First-principles data

Compound, Symmetry, Case, Functional, Result, experimental value
hexagonal BiSc4Te3, "P63/mmc, #194", -, r2SCAN+rVV10, calculated density 6.22 g cm⁻³; decomposition energy ΔEd (compound minus competing phases) 4 meV per atom; cohesive energy 4.61 eV per atom; density of states at the Fermi level 0.54 per eV per atom, -
orthorhombic RbAlSiO4, "Pnma, #62", no spin, DFT (r2SCAN), calculated density 3.11 g cm⁻³; cohesive energy 5.91 eV per atom, RbAlSiO4 (Pna21): density = 3.14 g/cm³
Cs3ScV2O8, P-3m1, -, r2SCAN+rVV10, calculated density 4.51 g cm⁻³; decomposition energy ΔEd (compound minus competing phases) -12 meV per atom; cohesive energy 5.60 eV per atom, -
DyCoSn, Pnma, -, DFT-PBEsol, calculated density 9.73 g cm⁻³; decomposition energy ΔEd (compound minus competing phases) -3 meV per atom; density of states at the Fermi level 0.71 per eV per atom, -
rocksalt NdTe, -, -, r2SCAN+rVV10, calculated density 7.13 g cm⁻³; decomposition energy ΔEd (compound minus competing phases) -63 meV per atom; density of states at the Fermi level 0.55 per eV per atom, "density = 7.4 g/cm³ (cubic, theoretical density)"
AlCrO3, P21/m, -, r2SCAN+U+rVV10, calculated density 3.97 g cm⁻³; decomposition energy ΔEd (compound minus competing phases) 102 meV per atom, -
rhombohedral Bi10Se3, "R-3m, #166", -, HSE06+D3, calculated density 9.68 g cm⁻³; decomposition energy ΔEd (compound minus competing phases) 8 meV per atom, -
orthorhombic ZrPtGa, "Pnma, #62", -, DFT (r2SCAN), calculated density 11.20 g cm⁻³; decomposition energy ΔEd (compound minus competing phases) 42 meV per atom; cohesive energy 5.78 eV per atom; density of states at the Fermi level 0.52 per eV per atom, -
tetragonal Pu5Ru2Pt, "I4/mcm, #140", -, DFT (r2SCAN), calculated density 14.71 g cm⁻³; decomposition energy ΔEd (compound minus competing phases) -15 meV per atom; cohesive energy 4.77 eV per atom; density of states at the Fermi level 1.91 per eV per atom, -
tetragonal PdCu3Ga8, "P4/mmm, #123", -, DFT (r2SCAN), calculated density 7.62 g cm⁻³; decomposition energy ΔEd (compound minus competing phases) 25 meV per atom; cohesive energy 3.37 eV per atom; density of states at the Fermi level 0.26 per eV per atom, -
hexagonal CaHf2P3, "P63/mmc, #194", -, DFT (r2SCAN), calculated density 6.77 g cm⁻³; decomposition energy ΔEd (compound minus competing phases) 24 meV per atom; cohesive energy 5.59 eV per atom; density of states at the Fermi level 0.34 per eV per atom, -
rhombohedral Li2Ni3Sb2, "R3m, #160", -, r2SCAN+rVV10, calculated density 7.15 g cm⁻³; decomposition energy ΔEd (compound minus competing phases) 26 meV per atom; cohesive energy 3.72 eV per atom; density of states at the Fermi level 0.52 per eV per atom, -
hexagonal ScZr, "P-6m2, #187", -, DFT (r2SCAN), calculated density 4.72 g cm⁻³; decomposition energy ΔEd (compound minus competing phases) 37 meV per atom; cohesive energy 4.83 eV per atom; density of states at the Fermi level 1.26 per eV per atom, -
orthorhombic Sc5Ga3, "Pbam, #55", no spin, r2SCAN+rVV10, calculated density 4.45 g cm⁻³; cohesive energy 4.34 eV per atom; density of states at the Fermi level 0.677 per eV per atom, -
orthorhombic CaTi63, "Fmm2, #42", -, DFT-PBEsol, calculated density 4.69 g cm⁻³; decomposition energy ΔEd (compound minus competing phases) 44 meV per atom; density of states at the Fermi level 0.99 per eV per atom, -
Ba3Nb2O8, C2/c, no spin, DFT (r2SCAN), calculated density 5.31 g cm⁻³; cohesive energy 6.37 eV per atom, -
Mn2O3, Ibca, -, DFT (r2SCAN), calculated density 5.05 g cm⁻³; cohesive energy 5.07 eV per atom, "Mn2O3 (Ia-3): cohesive energy = 2267.9 kJ/mol (298.15 K, atomisation enthalpy at 298 K); Mn2O3 (phase not stated): density = 4.9 g/cm³"
orthorhombic ScMo, "Pmma, #51", -, DFT (r2SCAN), calculated density 6.28 g cm⁻³; decomposition energy ΔEd (compound minus competing phases) 262 meV per atom; cohesive energy 4.57 eV per atom; density of states at the Fermi level 0.88 per eV per atom, -
monoclinic PbSc8Si7O28, "Cm, #8", no spin, r2SCAN0, calculated density 3.89 g cm⁻³, -
normal spinel MgIn2O4, -, -, DFT (r2SCAN), calculated density 5.91 g cm⁻³; decomposition energy ΔEd (compound minus competing phases) 41 meV per atom; cohesive energy 4.67 eV per atom, -
tetragonal LiBS2, "I-42d, #122", -, r2SCAN+rVV10, calculated density 2.33 g cm⁻³; decomposition energy ΔEd (compound minus competing phases) -8 meV per atom; cohesive energy 4.43 eV per atom, -
rhombohedral Sc3Zr5N8, "R-3m, #166", -, DFT (r2SCAN), calculated density 6.19 g cm⁻³; decomposition energy ΔEd (compound minus competing phases) 7 meV per atom; cohesive energy 6.99 eV per atom; density of states at the Fermi level 0.24 per eV per atom, -
SrCaNi2Zn2, Pmc21, -, DFT (r2SCAN), calculated density 5.36 g cm⁻³; decomposition energy ΔEd (compound minus competing phases) 89 meV per atom; cohesive energy 2.83 eV per atom; density of states at the Fermi level 0.45 per eV per atom, -
hexagonal ordered V2Ga0.5Al0.5N, "P-6m2, #187", -, DFT (r2SCAN), calculated density 5.86 g cm⁻³; decomposition energy ΔEd (compound minus competing phases) 46 meV per atom; cohesive energy 5.22 eV per atom; density of states at the Fermi level 0.56 per eV per atom, -
hexagonal DyZnSn, "P63/mmc, #194", -, r2SCAN+rVV10, calculated density 8.52 g cm⁻³; decomposition energy ΔEd (compound minus competing phases) -63 meV per atom; density of states at the Fermi level 0.15 per eV per atom, -
Ba2N, R-3m, -, DFT (r2SCAN), calculated density 4.49 g cm⁻³; cohesive energy 3.54 eV per atom; density of states at the Fermi level 0.589 per eV per atom, -
monoclinic Mo2PtP, "C2/m, #12", -, DFT (r2SCAN), calculated density 11.96 g cm⁻³; decomposition energy ΔEd (compound minus competing phases) 193 meV per atom; cohesive energy 5.42 eV per atom; density of states at the Fermi level 0.62 per eV per atom, -
Sc2TlP, R-3m, -, r2SCAN+rVV10, calculated density 6.21 g cm⁻³; decomposition energy ΔEd (compound minus competing phases) 0 meV per atom; cohesive energy 4.62 eV per atom; density of states at the Fermi level 0.51 per eV per atom, -
monoclinic Cu2HgSnTe3Se, "Cm, #8", -, r2SCAN+rVV10, calculated density 6.64 g cm⁻³; decomposition energy ΔEd (compound minus competing phases) 15 meV per atom; cohesive energy 3.01 eV per atom, -
Cr12Rh17, I-43m, -, DFT (r2SCAN), calculated density 10.10 g cm⁻³; decomposition energy ΔEd (compound minus competing phases) 142 meV per atom; cohesive energy 4.64 eV per atom; density of states at the Fermi level 1.00 per eV per atom, -
tetragonal ZrSn2O6, "P42/mnm, #136", -, DFT (r2SCAN), calculated density 6.33 g cm⁻³; decomposition energy ΔEd (compound minus competing phases) 47 meV per atom; cohesive energy 5.70 eV per atom, -
Ba2HfS4, I4/mmm, -, r2SCAN+rVV10, calculated density 5.06 g cm⁻³; decomposition energy ΔEd (compound minus competing phases) 1 meV per atom; cohesive energy 5.61 eV per atom, -